Calculated properties

Q: What does r²SCAN give for YNaO2 (R-3m, rhombohedral)?
A: The bulk modulus B0 is 90 GPa.

Task: estimate the r²SCAN+rVV10 result for HgSO4 (Pmn21).
Answer: bulk modulus B0 79 GPa

Task: estimate the r²SCAN result for KGe2AsTe (P4_2, tetragonal).
Answer: bulk modulus B0 31 GPa

Task: estimate the r²SCAN+U+rVV10 result for WCl3 (P6_3/mcm, hexagonal).
Answer: bulk modulus B0 15 GPa

Q: What does r²SCAN give for SiP (P4_2/m, tetragonal)?
A: The bulk modulus B0 is 35 GPa.

Task: estimate the r²SCAN result for SnLa2O (P4/nmm, tetragonal).
Answer: bulk modulus B0 68 GPa

Q: What does r²SCAN give for Ti4ON4 (I4/m)?
A: The bulk modulus B0 is 251 GPa.

Task: estimate the r²SCAN result for Co3Sn2Ge (P6/mmm).
Answer: bulk modulus B0 117 GPa

Q: What does r²SCAN give for InAgS2 (R-3m, rhombohedral)?
A: The bulk modulus B0 is 77 GPa.
As measured, InAgS2 (chalcopyrite, I-42d) has a bulk modulus of 54.1 GPa.

Q: What does r²SCAN give for La4BiO4I (Cmmm)?
A: The bulk modulus B0 is 65 GPa.

Task: estimate the r²SCAN result for Ta9B8 (I-4m2, tetragonal).
Answer: bulk modulus B0 293 GPa

Task: estimate the r²SCAN result for Zn2CdGe3As2P4 (Fdd2, orthorhombic).
Answer: bulk modulus B0 75 GPa

Task: estimate the r²SCAN result for Zr3CrSc3MgN8 (R-3m, rhombohedral).
Answer: bulk modulus B0 229 GPa

Q: What does r²SCAN give for AlRh4Sc3 (R-3m, rhombohedral)?
A: The bulk modulus B0 is 163 GPa.

Q: What does r²SCAN+rVV10 give for Tl2Se (R-3m)?
A: The bulk modulus B0 is 22 GPa.

Q: What does r²SCAN give for Al4As2S3 (Pca2_1, orthorhombic)?
A: The bulk modulus B0 is 45 GPa.